Calculated properties

| Compound | Symmetry | System | Method | Remark | Result | experimental value |
|---|---|---|---|---|---|---|
| orthorhombic PbGeO2 | Cmc21, #36 | - | rev-vdW-DF2 | - | enthalpy of formation -1.2 eV per atom | - |
| CsRbH2 | P4/mmm | - | vdW-DF-C09 | - | lowest q = 0 optical phonon frequency ν_opt (minus sign if imaginary) 30.09 1/cm | - |
| Al2NP | P-6m2 | - | PBE+D3(BJ) | doubtful: it relaxed to a cell whose proportions differ from the given one's by over 8% | electron effective mass 0.13 m_e | - |
| hexagonal Mn3Fe3Sn2 | P-6m2, #187 | +3% biaxial strain in the (0001) plane | DFT-LDA | doubtful: the cell may not be fully relaxed | near-Fermi-level density of states (DOS, window half-width ≈ 0.2 eV) 0.949 states/eV per atom; electron spin polarization in an energy window around E_F -26.12 %; largest single-site spin moment (m_max) 3.167 Bohr magnetons | - |
| cubic La3Pb | Pm-3m, #221 | - | PET-OMat-S (machine-learned potential) | - | isotropic shear modulus μ (Hill approximation) 18.44 GPa; aggregate Young's modulus Y (VRH) 47.94 GPa; second-order elastic constant C11 54.98 GPa; second-order elastic constant C12 32.30 GPa; second-order elastic constant C44 25.56 GPa; Poisson's ratio (Hill) 0.300 | - |
| Mg2Zn2Si4P3N5 | P1 | -1% uniaxial strain along [100] | DFT (PBE) | - | electron effective mass 0.62 m_e | - |
| GeSiCSn | Pmm2 | at 1.5 GPa | LAK | - | calculated E_gap 0.0 eV | - |
| monoclinic ZrPtSe2Te2 | P2/m, #10 | - | DFT (PBEsol) | doubtful: it includes the strain energy of another functional's geometry | enthalpy of formation -0.6 eV per atom | - |
| In2TaNbP4Br4 | - | freestanding sheet | HSE06@PBE | - | calculated minimum direct band gap 0.767 eV | - |
| AlSb | F-43m | - | revPBE+D3(BJ) | doubtful | electron effective mass 0.17 m_e | electron mass = 0.3 m_e (mean value) |
| CdGe2Cl6 | P-3m1 | - | DFT-LDA | - | enthalpy of formation -1.0 eV per atom | - |
| CoVO4 | Cmmm | - | DFT-LDA | - | near-Fermi-level density of states (DOS, window half-width ≈ 0.2 eV) 0.494 states/eV per atom | - |
| CuAu-type In0.5Ga0.5P | - | - | DFT (PBE) | - | harmonic mean of the directional hole effective masses 0.141 m_e | - |
| monoclinic Zn4SbB3O10 | Cm, #8 | +1% uniaxial strain along [100] | DFT (PBE) | - | cell volume per atom 12 A^3/atom | - |
| HfZrTi2Si4 | Pmm2 | - | MS2 | - | near-Fermi-level density of states (DOS, window half-width ≈ 0.2 eV) 0.429 states/eV per atom | - |
| NbP | I41md | -0.8% uniaxial strain along [110] | r2SCAN meta-GGA | - | mean transverse strain ε_trans 0.182 % | - |
| Al4PAs2Sb | Pmm2 | - | PET-OMat-S (machine-learned potential) | - | enthalpy of formation -0.4 eV per atom | - |
| monoclinic VW2Ge3Si3 | Cm, #8 | -3% biaxial strain in the (001) plane | DFT (PBEsol) | - | cell volume per atom 13 A^3/atom | - |
| rhombohedral InSbSe2Te | R3m, #160 | - | PBE+D3(BJ) | - | B_0 38 GPa | - |
| L10 NiFe | P4/mmm, #123 | - | DFT (PBEsol) | doubtful | mean Fermi speed 4.483 10⁵ m/s | - |
| monoclinic Ge3Sn2SiN8 | Pm, #6 | +3% uniaxial strain along [100], other dimensions held | PET-OMat-S (machine-learned potential) | - | strain energy 8.385 meV/atom; σ (uniaxial, tension positive) 6.527 GPa | - |
| cubic PbSe | Fm-3m, #225 | on the lattice of PbS | PET-MAD-S 1.6 (machine-learned potential) | without LO-TO splitting | ω_max(Γ) 84 1/cm | unstrained PbSe (NaCl type, Fm-3m): zone-centre TO phonon = 44 cm⁻¹ (77 K) |
| hexagonal VB2 | - | - | BLYP | - | enthalpy of formation -0.6 eV per atom | formation enthalpy = -0.704 eV/atom (298 K) |
| tetragonal GdYSi4 | I-4m2, #119 | - | r2SCAN meta-GGA | - | near-Fermi-level density of states (DOS, window half-width ≈ 0.2 eV) 0.393 states/eV per atom; electron spin polarization in an energy window around E_F -0.09 %; largest single-site spin moment (m_max) 6.789 Bohr magnetons | - |